DFT results

bare Ru(0001) surface, Cl atom (in ClMoO2; bonded to Mo) of the adsorbed product of the step MoO2Cl2 → MoO2Cl* + Cl*, coverage 0.99 × 10¹⁴ cm⁻² by r²SCAN ΔSCF on r²SCAN+rVV10 geometries (remark: not checked against measurements; the product may have lower forms) → Cl 2p3/2 core-level shift (CLS) from Cl bound to Mo in gas-phase MoO2Cl2 after conversion to the vacuum scale by adding the adsorbate-free surface's work function -3.06 eV, ΔBE_initial(Cl 2p3/2) vs. Cl bonded to Mo in MoO2Cl2(g), with Φ of the adsorbate-free surface added -0.74 eV, Cl 2p3/2 final-state shift (screening part only) vs. Mo-bonded Cl in MoO2Cl2(g), after adding the adsorbate-free surface work function -2.32 eV
bare Ir(111) surface, Cl atom (in Cl3Si; bonded to Si; one of 2 alike) of reacted Si2Cl6 (split into Cl2Si (on Ir), Cl3Si (on Ir) and Cl (on Ir)), coverage 0.98 × 10¹⁴ cm⁻² by r²SCAN ΔSCF on r²SCAN+rVV10 geometries (remark: not checked against measurements; other products may be lower) → Cl 2p3/2 core-level shift (CLS) from Cl bound to Si in gas-phase Si2Cl6 after conversion to the vacuum scale by adding the adsorbate-free surface's work function -2.01 eV, ΔBE_initial(Cl 2p3/2) vs. Cl bonded to Si in Si2Cl6(g), with Φ of the adsorbate-free surface added -0.10 eV, Cl 2p3/2 final-state shift (screening part only) vs. Si-bonded Cl in Si2Cl6(g), after adding the adsorbate-free surface work function -1.91 eV
pristine NiAl (110) facet, Cl atom (in C2H6ClSi; bonded to Si, and to Al of the surface) of reacted SiMe2Cl2 (split into C2H6ClSi (on Al and Ni) and Cl (on Al and Ni)), coverage 1.08 × 10¹⁴ cm⁻² by r²SCAN ΔSCF on r²SCAN+rVV10 geometries (remark: not checked against measurements; other products may be lower) → core-level Cl 2p3/2 binding-energy shift (relative to Cl bonded to Si in gaseous SiMe2Cl2, after adding the adsorbate-free surface's work function) -1.85 eV, initial-state part of the Cl 2p3/2 shift (relative to Cl bonded to Si in gaseous SiMe2Cl2, after adding the adsorbate-free surface's work function) 0.83 eV, final-state (screening) part of the Cl 2p3/2 shift (relative to Cl bonded to Si in gaseous SiMe2Cl2, after adding the adsorbate-free surface's work function) -2.68 eV
bare CoSi2(111), ending in a Si-Co-Si trilayer, Cl atom (in Cl3Ge; bonded to Ge; one of 2 alike) of reacted GeCl4 (split into Cl3Ge (on Co and Si) and Cl (on Co and Si)), coverage 0.91 per nm² by r²SCAN ΔSCF on r²SCAN+rVV10 geometries (remark: not checked against measurements; other products may be lower) → Cl 2p3/2 core-level shift (CLS) from Cl bound to Ge in gas-phase GeCl4 after conversion to the vacuum scale by adding the adsorbate-free surface's work function -2.75 eV, ΔBE_initial(Cl 2p3/2) vs. Cl bonded to Ge in GeCl4(g), with Φ of the adsorbate-free surface added -0.41 eV, Cl 2p3/2 final-state shift (screening part only) vs. Ge-bonded Cl in GeCl4(g), after adding the adsorbate-free surface work function -2.34 eV
hydroxylated (-111) surface of monoclinic HfO2 with 2.3 terminal and 2.3 bridging OH groups per nm², Cl atom (in Cl3MoO; bonded to Mo, and to Hf of the surface; Cl-Mo 2.56 Å, Cl-surface Hf 2.62 Å) of the adsorbed product of the step O-H* + MoOCl4 → O-MoOCl3* + HCl, coverage 0.76 × 10¹⁴ cm⁻² by r²SCAN ΔSCF on r²SCAN+rVV10 geometries (remark: not checked against measurements; the product may have lower forms) → Cl 2p3/2 BE shift (reference: Cl attached to Mo in MoOCl4 vapor) -2.27 eV, Cl 2p3/2 initial-state shift vs. Mo-bound Cl in MoOCl4(g) -1.41 eV, final-state contribution to the Cl 2p3/2 core-level shift relative to Cl bonded to Mo in gas-phase MoOCl4 -0.86 eV
clean C54-TiSi2(001) slab, Cl atom (bonded to Si; one of 2 alike) of intact adsorbed SiCl4, coverage 0.64 × 10¹⁴ cm⁻² by r²SCAN ΔSCF on r²SCAN+rVV10 geometries (remark: not checked against measurements; the thin slab distorts; the surface is metastable, as it has a lower form; at best metastable, as a reacted form is lower; a charge-transfer final state, so the main line may lie higher) → Cl 2p3/2 core-level shift (CLS) from Cl bound to Si in gas-phase SiCl4 after conversion to the vacuum scale by adding the adsorbate-free surface's work function -1.80 eV, Cl 2p3/2 final-state shift (screening part only) vs. Si-bonded Cl in SiCl4(g), after adding the adsorbate-free surface work function -2.42 eV
Si0.5Ge0.5(100)(2×1) surface with one hydrogen atom bonded to each end of every dimer, Cl atom (bonded to Hf; one of 4 alike) of intact adsorbed HfCl4, coverage 0.82 × 10¹⁴ cm⁻² by r²SCAN ΔSCF on r²SCAN+rVV10 geometries (remark: not checked against measurements; one random arrangement of the alloy) → Cl 2p3/2 BE shift (reference: Cl attached to Hf in HfCl4 vapor) -1.83 eV, Cl 2p3/2 initial-state shift vs. Hf-bound Cl in HfCl4(g) -0.49 eV, final-state contribution to the Cl 2p3/2 core-level shift relative to Cl bonded to Hf in gas-phase HfCl4 -1.34 eV
bare Mo(110) surface, Cl atom (bonded to 3 Mo of the surface; one of 4 alike) of reacted MoCl5 (split into ClMo (on Mo) and 4 × Cl (on Mo)), coverage 0.89 × 10¹⁴ cm⁻² by RPBE ΔSCF on r²SCAN+rVV10 geometries (remark: not checked against measurements; other products may be lower) → Cl 2p3/2 core-level shift (CLS) from Cl bound to H in gas-phase HCl after conversion to the vacuum scale by adding the adsorbate-free surface's work function -3.55 eV
am-SiO2 with a surface OH concentration of 4.1 per nm², Cl atom (in Cl2HSi; bonded to Si; one of 2 alike) of the adsorbed product of the step O-H* + SiHCl3 → O-SiHCl2* + HCl, coverage 0.69 × 10¹⁴ cm⁻² by r²SCAN ΔSCF on r²SCAN+rVV10 geometries (remark: not checked against measurements; one small patch, and a learned potential made the glass; the surface is metastable, as it has a lower form; the product may have lower forms) → Cl 2p3/2 BE shift (reference: Cl attached to Si in SiHCl3 vapor) -0.45 eV, Cl 2p3/2 initial-state shift vs. Si-bound Cl in SiHCl3(g) 0.17 eV, final-state contribution to the Cl 2p3/2 core-level shift relative to Cl bonded to Si in gas-phase SiHCl3 -0.62 eV
hydroxylated α-Al2O3(1-102), with 4.1 terminal OH and 4.1 bridging OH per nm², Cl atom (in Cl3Hf; bonded to Hf) of the adsorbed product of the step O-H* + HfCl4 → O-HfCl3* + HCl, coverage 0.82 per nm² by HSE06 ΔSCF on r²SCAN+rVV10 geometries (remark: not checked against measurements; the product may have lower forms) → Cl 2p3/2 BE shift (reference: Cl attached to Hf in HfCl4 vapor) -2.36 eV
(2×1)-reconstructed Si(100) surface with one Si–NH2 and one Si–H per dimer, all Si–NH2 on the same side of the row, Cl atom (bonded to Si; one of 2 alike) of intact adsorbed SiHCl3, coverage 0.85 × 10¹⁴ cm⁻² by PBEsol ΔSCF on r²SCAN+rVV10 geometries (remark: not checked against measurements) → Cl 2p3/2 BE shift (reference: Cl attached to Si in SiHCl3 vapor) -2.82 eV
am-InGaZnO4 with a surface OH concentration of 6.9 per nm², Cl atom (bonded to Al; accepting an H bond from O; one of 2 alike) of intact adsorbed AlCl3, coverage 0.86 × 10¹⁴ cm⁻² by HSE06 ΔSCF on r²SCAN+rVV10 geometries (remark: not checked against measurements; one small patch, and a learned potential made the glass; the surface is metastable, as it has a lower form; a bond of the surface opens) → Cl 2p3/2 BE shift (reference: Cl attached to Al in AlCl3 vapor) -2.51 eV
bare Cu(111) surface, Cl atom (bonded to 3 Cu of the surface) of the adsorbed product of the step MoCl5 → MoCl4* + Cl*, coverage 1.14 × 10¹⁴ cm⁻² by RPBE ΔSCF on r²SCAN+rVV10 geometries (remark: not checked against measurements; the product may have lower forms) → Cl 2p3/2 core-level shift (CLS) from Cl bound to H in gas-phase HCl after conversion to the vacuum scale by adding the adsorbate-free surface's work function -4.43 eV
clean (010) face of orthorhombic NiSi (Pnma, shortest axis b), Cl atom (bonded to Mo) of intact adsorbed MoCl5, coverage 0.89 × 10¹⁴ cm⁻² by PBEsol ΔSCF on r²SCAN+rVV10 geometries (remark: not checked against measurements; the thin slab distorts; the surface is metastable, as it has a lower form; partly dissociated, with a bond stretched by over 18%; at best metastable, as a reacted form is lower; a charge-transfer final state, so the main line may lie higher) → Cl 2p3/2 core-level shift (CLS) from Cl bound to H in gas-phase HCl after conversion to the vacuum scale by adding the adsorbate-free surface's work function -5.01 eV
pristine RuAl (110) facet, Cl atom (bonded to Si) of intact adsorbed SiHCl3, coverage 1.00 × 10¹⁴ cm⁻² by RPBE ΔSCF on r²SCAN+rVV10 geometries (remark: not checked against measurements; at best metastable, as a reacted form is lower; the hole is probably overscreened in this small cell; a charge-transfer final state, so the main line may lie higher) → Cl 2p3/2 core-level shift (CLS) from Cl bound to Si in gas-phase SiHCl3 after conversion to the vacuum scale by adding the adsorbate-free surface's work function -1.24 eV
β-Si3N4(0001) with 6.0 NH2 and 6.0 NH per nm², Cl atom (in AlClH2N; bonded to Al; accepting an H bond from N) of the adsorbed product of the step N-AlMeCl* + NH3 → N-AlCl(NH2)* + CH4 (earlier: AlMe2Cl monomer binds at N-H and loses Me as CH4), coverage 0.67 per nm² by PBEsol ΔSCF on r²SCAN+rVV10 geometries (remark: not checked against measurements; the product may have lower forms) → core-level Cl 2p3/2 binding-energy shift (relative to Cl bonded to Al in gaseous AlMe2Cl) -2.79 eV
bare W(110) surface, Cl atom (bonded to Hf) of intact adsorbed HfCl4, coverage 0.88 × 10¹⁴ cm⁻² by PBEsol ΔSCF on r²SCAN+rVV10 geometries (remark: not checked against measurements; a charge-transfer final state, so the main line may lie higher) → Cl 2p3/2 core-level shift (CLS) from Cl bound to Hf in gas-phase HfCl4 after conversion to the vacuum scale by adding the adsorbate-free surface's work function -2.93 eV
pristine GaN (10-10) facet, Cl atom (in ClH2Si; bonded to Si, and to Ga of the surface) of reacted SiH2Cl2 (split into ClH2Si (on Ga and N) and Cl (on Ga)), coverage 1.01 × 10¹⁴ cm⁻² by PBEsol ΔSCF on r²SCAN+rVV10 geometries (remark: not checked against measurements; other products may be lower) → Cl 2p3/2 BE shift (reference: Cl attached to Si in SiH2Cl2 vapor) -1.36 eV
OH-terminated m-ZrO2(-111) (4.5 bridging OH nm⁻²), Cl atom (in ClMoO2; bonded to Mo) of the adsorbed product of the step O-H* + MoO2Cl2 → O-MoO2Cl* + HCl, coverage 0.75 × 10¹⁴ cm⁻² by PBEsol ΔSCF on r²SCAN+rVV10 geometries (remark: not checked against measurements; the product may have lower forms) → Cl 2p3/2 BE shift (reference: Cl attached to Mo in MoO2Cl2 vapor) -2.65 eV